First-principles data

- Si, complex of tin on a lattice site and fluorine at an interstitial site, charge 0, spin 1/2, about Cs symmetry, nucleus: Si with 4 Si at 2.36 Å, 4.45 Å from the atom with the most spin, mean of 3 alike: r2SCAN on HSE06 geometries (remark: this charge is never the stable one; probably depends on the cell's size; the isotropic part lacks core polarization) ²⁹Si a_iso -31.9 MHz, ²⁹Si dipolar hyperfine coupling T (A∥ = a_iso + 2T) 0.28 MHz
- alpha-Al₂O₃ [R3̄c], aluminum-site vacancy, charge -2, spin 1/2, about C1 symmetry, nucleus: O with 3 Al at 1.77 to 1.84 Å, 2.7 Å from the atom with the most spin: r2SCAN on HSE06 geometries eQV_zz/h at the ¹⁷O nucleus 3.80 MHz, net unpaired spin inside the atomic Voronoi polyhedron 0.035 electrons
- InGaZnO₄ quenched into the amorphous state at 3 K ps⁻¹, O atom (bonded to 2 In and 1 Ga at 1.84 to 2.04 Å), defect-free, quenched sample 1: LAK on r2SCAN geometries (remark: such values missed their lab check; a learned potential made the glass) ¹⁷O C_Q 4.73 MHz
- an isolated pair of neutral Mg and Co atoms, lowest electronic state found: scalar-relativistic r2SCAN E_HOMO at R = 1 Å -3.08 eV, E_HOMO at R = 1.1 Å -3.34 eV, E_HOMO at R = 1.2 Å -3.18 eV, E_HOMO at R = 1.3 Å -2.71 eV, E_HOMO at R = 1.4 Å -3.30 eV, E_HOMO at R = 1.5 Å -3.24 eV
- transition state of the gas-phase oxidative addition Pt(acac)2 + H2O → PtH(acac)2(OH), singlet path; acac: acetylacetonate: ωB97X-D3(BJ) O-H distance (breaking bond) 1.39 angstrom, O-H Mayer bond order (breaking bond) 0.36, d(Pt–O) of the forming bond 2.03 angstrom, Pt–O Mayer bond order (forming bond) 0.67, d(Pt–H) of the forming bond 1.59 angstrom, Pt–H Mayer bond order (forming bond) 0.64
- gaseous POF, name: fluorooxophosphorus: ωB97X-D3(BJ) R_P–O 1.454 angstrom, R_P–F 1.585 angstrom, F–P–O angle 110 °
- adsorbate-free CoSi₂(111) cut to expose an intact Si-Co-Si sandwich layer, surface Co atom (bonded to H and 7 Si; 0.6 Å below the adsorbate-free surface's top heavy atom) beside reacted B2H6 (split into B2H5 (on Co and Si) and H (on Co)), coverage 0.91 per nm²: r2SCAN ΔSCF on r2SCAN+rVV10 geometries (remark: its lab check passed, but had no case like this; other products may be lower) cobalt 2p3/2 core-electron binding energy shift (ΔCEBE) from the same level in the substrate -0.04 eV, initial-state contribution to the substrate-referenced cobalt 2p3/2 binding-energy shift 0.05 eV, core-hole screening contribution to the Co 2p3/2 BE shift relative to the substrate signal -0.09 eV
- reaction CCHCHCHC* → CHCHCHC* + C* on Ni/Si-terminated NiSi(010) (axes b < a < c): harmonic transition-state theory on rev-vdW-DF2 (remark: this method missed its lab check on barriers; the surface itself rearranges) log10 of the forward rate constant in s⁻¹ at 200 °C -2.7, log10 of the forward rate constant in s⁻¹ at 300 °C 0.1, log10 of the forward rate constant in s⁻¹ at 400 °C 2.1, 300 °C reverse rate constant per site at unit coverages, log10(k/s⁻¹) -2.6
- hydroxylated monoclinic HfO₂(1̄11) with 2.3×10¹⁴ cm⁻² terminal and 2.3×10¹⁴ cm⁻² bridging OH groups, reaction O-Hf(NMe2)3* → O-Hf(NMe2)(NMeCH2)* + HNMe2 (hydrogen transfer between ligands; following O-H* + Hf(NMe2)4 → O-Hf(NMe2)3* + HNMe2; the grafted Hf is bonded to two O of the surface), 1.31 nm² cell: rev-vdW-DF2//r2SCAN+rVV10 (remark: not checked against measurements) E_act 1.55 eV, barrier for the back reaction of the adsorbed products 0.51 eV, ΔE‡_overall, largest rise from any state to a subsequent one, desorption step included 2.23 eV
- breakup of the free negative ion GaH(OH)₂⁻ into Ga(OH)₂⁻ and H fragments: ωB97M-V//ωB97X-D3(BJ) (remark: not checked against measurements) dissociation energy at 0 K 1.50 eV
- Al(Me-amd)(CH₃)₂ on CoAl(110), mixed Al/Co termination, Me-amd: N,N'-dimethylacetamidinate: optB88-vdW//rev-vdW-DF2 (remark: the same calculation in rev-vdW-DF2 missed its lab check on binding energies; a bond is so stretched that an adsorbate may be little more than its pieces) ΔG of adsorption at 200 °C and a pressure of 10 Pa, harmonic adsorbate model -0.28 eV, ΔG of adsorption at 300 °C and a pressure of 10 Pa, harmonic adsorbate model 0.05 eV, ΔG of adsorption at 400 °C and a pressure of 10 Pa, harmonic adsorbate model 0.38 eV
- bare Ru(0001), reaction Ru(EtCp)2 → C14H17Ru* + H* (by C-H scission; Ru(EtCp)2 = bis(ethylcyclopentadienyl)ruthenium) at a full inhibitor layer of isopropanol (bound by iPrOH → C3H7O* + ½ H2; 3.8 per nm²), 1.57 nm² cell, gas at 10 Pa: transition-state theory on rev-vdW-DF2//r2SCAN+rVV10 (remark: not checked against measurements; an unconfirmed saddle; the inhibitors move aside, over an unknown barrier; with estimated vibrations) Arrhenius activation energy for reaction from the adsorbed state (250 °C) 0.96 eV, log10(k/s⁻¹) from the adsorbed state at 250 °C 3.6, log10 kr (reverse reaction, kr in s⁻¹) at 250 °C 7.3, log10 of the fraction of impinging molecules that react at 250 °C -10.5
- gas-phase dissociative electron attachment e⁻ + tBuF → tBu + F⁻, parent molecule: tert-butyl fluoride: PBE0-D3(BJ)//ωB97X-D3(BJ) (remark: not checked against measurements) thermochemical threshold at 0 K 1.53 eV
- amorphous SiO₂ film surface with an areal OH density of 4.1/nm², reaction O-[C6H15Si]* + Ru(EtCp)2 → O-Ru(EtCp)* + [C6H15Si]EtCp (Ru(EtCp)2 = bis(ethylcyclopentadienyl)ruthenium) at a full inhibitor layer of butyl(dimethylamino)dimethylsilane (bound by SiMe2(nBu)(NMe2) + H* → SiC6H15* + C2H7N; 2.1 per nm²), less one molecule per cell,, 1.45 nm² cell: ωB97M-V//r2SCAN+rVV10 (remark: not checked against measurements; one patch of a glass that a learned potential made; the slab has a lower form) reaction energy from the separated reactants to the adsorbed products 2.44 eV, overall energy change of reaction from isolated reactants to isolated products 3.57 eV
- aqueous cleavage of the Si-Si bond of Si(OSiH3)(SiH3)2-SiH3 (a cluster model of silicon under its native oxide) by water, 3 further explicit waters, in pure water, associative path: ωB97M-V/SMD//B3LYP-D4 (remark: this method missed its lab check; in ωB97M-V/SMD it lies below a neighboring minimum, so is no barrier from that side) Gibbs free energy of TS3 (3 H transfers) relative to the separated reactants at 25 °C 100.0 kJ mol⁻¹
- amorphous Ga-Zn-O with Ga:Zn = 5:1, O atom (bonded to 3 Ga; 3.48 Å from the defect) at an O vacancy (charge +2; the missing O was bonded to 1 Ga and 2 Zn; nearest metals Ga at 2.3 Å, Zn at 2.9 Å, Ga at 2.9 Å, Zn at 2.9 Å and Ga at 3.3 Å): LAK on r2SCAN geometries (remark: such values missed their lab check; a learned potential made the glass) ¹⁷O C_Q 5.21 MHz
- bare TiN (100) substrate, surface Ti atom (bonded to H and 5 N; 0.1 Å below the adsorbate-free surface's top heavy atom; one of 2 alike) beside intact adsorbed Si2H6, coverage 0.86 per nm²: PBEsol ΔSCF on r2SCAN+rVV10 geometries (remark: its lab check passed, but had no case like this) titanium 2p3/2 core-electron binding energy shift (ΔCEBE) from the same level in the substrate 0.03 eV
- Ir adatom on free-standing 1L 1H-WS₂ with one top-face S atom exchanged for O: RPBE on r2SCAN+rVV10 geometries (remark: not checked against measurements) penetration barrier from above, relative to the landing site 3.60 eV, activation energy for passing through the sheet from below, starting from the landing site 4.12 eV
- gaseous RuCpCl⁺, cation of: chloro(cyclopentadienyl)ruthenium: ωB97M-V//ωB97X-D3(BJ) ground-state multiplicity 2
- Zn(C₂H₅)₂F* → Zn(C₂H₅)F* + C₂H₅* on Mo(110): harmonic transition-state theory on optB88-vdW//rev-vdW-DF2 (remark: the same calculation in rev-vdW-DF2 missed its lab check on barriers; a bond is so stretched that an adsorbate may be little more than its pieces; only an estimate, as no saddle converged) log10 of the forward rate constant in s⁻¹ at 200 °C 10.5, log10 of the forward rate constant in s⁻¹ at 300 °C 10.8, log10 of the forward rate constant in s⁻¹ at 400 °C 11.0
- a-SiN:H with 20 at.% H (Si₄₄N₆₂H₂₆ model), one triplet O2 molecule, at one cell's lowest site, centred 2.55 Å from the nearest atom of the undisturbed glass, closest contact O to H 2.61 Å, at rest: r2SCAN+rVV10 (remark: the glass is a bond-switching model; the search can miss sites where the gas takes an electron or reacts) harmonic wavenumber ν̃ of the highest-frequency guest mode in a rigid glass matrix 1620 1/cm, 2nd highest harmonic frequency from the guest-only partial Hessian 90 1/cm, 3rd highest harmonic vibrational wavenumber of the guest in the rigid glass 70 1/cm, harmonic wavenumber ν̃ of the 4th highest guest mode in a rigid glass matrix 50 1/cm, harmonic wavenumber ν̃ of the 5th highest guest mode in a rigid glass matrix 40 1/cm
- NTi₂ [P4₂/mnm], interstitial lithium (Liᵢ) diffusion: DFT (r2SCAN) (remark: not checked against measurements; too small to resolve in some methods) energy barrier for migration parallel to [001] 0.02 eV, Em (3D) 1.08 eV
- single Si vacancy at the mixed Rh/Si-terminated RhSi(101) surface (MnP type), top atoms shifted to the lowest form found in the cut's own cell: DFT (r2SCAN) (remark: not checked against measurements; a lower path may exist; uses lower magnetic states in which it wasn't relaxed) ν0 across [010] from the Vineyard formula 180 THz, magnitude of the imaginary mode frequency at the saddle point for the hop across [010] 2.4 THz
- gas-phase reaction ZnEt2(C2H4) → ZnEt2 + C2H4: PBE0-D3(BJ) (remark: not checked against measurements; a ligand is only loosely held) bond dissociation enthalpy at 298 K 13.2 kJ mol⁻¹, reaction entropy change at 298 K, 1 bar 130 J/(mol K)
- HCHO(ads) → HCO(ads) + H(ads) on the Co(0001) surface: rev-vdW-DF2 C–H distance in the transition state, breaking bond 1.54 angstrom, TS imaginary mode frequency with a frozen slab (absolute value) 786 1/cm, net QTAIM charge on the adsorbate in the transition state -0.67 e, ΔE_ZPE‡ for the forward reaction -0.11 eV
- bare (101) surface of anatase TiO₂, ordered monolayer of the sulfonic acid C8H18O3S (R-SO3H → RSO3* + H*, R = octyl, H* on a surface anion), 2.58 molecules per nm², 1 per cell: optB88-vdW on rev-vdW-DF2 geometries (remark: not checked against measurements) energy of reaction per attached molecule starting from the unfunctionalised substrate and the gas (negative if downhill) -2.84 eV
- GaN, tungsten at an interstitial site, charge +4, atom: N with 1 W at 1.78 Å and 3 Ga at 2.02 to 2.18 Å, 1.8 Å from the defect: HSE06 ΔSCF on r2SCAN geometries (remark: such values missed their lab check) N 1s core-level binding energy shift from the defect-free crystal 2.80 eV
- CH₂C(O)O(ads) on Ir(111): rev-vdW-DF2 shortest adsorbate-to-substrate C–Ir bond distance 2.16 angstrom, shortest adsorbate-to-substrate O–Ir bond distance 2.08 angstrom, C–H bond distance in the adsorbate 1.09 angstrom, C–C bond length in the adsorbate 1.46 angstrom, C–O bond distance in the adsorbate 1.31 angstrom
- isolated Au atom on suspended single-layer h-BN containing a hexavacancy whose 6 edge atoms are each passivated by one H, where it lands, in a periodic sheet of 72 atoms: HSE06+rVV10 on r2SCAN+rVV10 geometries HOMO energy referenced to vacuum at the atom-bearing face -5.44 eV, ε_LUMO relative to E_vac on the atom's side -3.73 eV
- a shorted capacitor of tetragonal (P4mm) PbTiO3 (001) between SrO-ended SrRuO3(001) electrodes, 13 cation planes thick, ending in TiO2, cubic perovskite SrRuO3 strained to fit the film, abrupt single-domain model, polarity named as it started: PBEsol on r2SCAN+rVV10 geometries (remark: not checked against measurements; the film lost most of its polarization as it relaxed; sensitive to spin; a band edge may be pinned at the Fermi level) out-of-plane electric field E_film (negative if opposed to the polarization P) -2.0 MV/cm
- polar orthorhombic (Pca21) HfO2 with Gd on 6.25% of the cation sites and compensating vacancies on 1.56% of the O sites, stress-free, one quasi-random Hf30Gd2O63 cell: r2SCAN+rVV10 (remark: not checked against measurements) average high-frequency dielectric constant ε∞ 4.69
- hydroxylated m-ZrO₂(1̄11) with 4.5 bridging OH/nm², reaction Ru(EtCp)2 → Ru(EtCp)* + EtCp* (Ru(EtCp)2 = bis(ethylcyclopentadienyl)ruthenium), 1.33 nm² cell: r2SCAN+rVV10 final-state (FS) bond length of the new Ru–O bond 2.15 angstrom, final-state (FS) bond length of the new C–Zr bond 2.72 angstrom